Calculated properties

formula; symmetry; system; theory; electron work function [eV]
(001)-oriented BaPtGe surface; P213; 10.3-Å-thick slab; SCAN; 2.98
PdNiSi2; P21/m; (001) surface, 11.9 Å film; r²SCAN; 4.64
(001)-oriented NiSn surface; Pnma; 8.7-Å-thick slab; DFT-LDA; 4.41
Fe2SSe; -; freestanding sheet; GGA-PBEsol; 4.81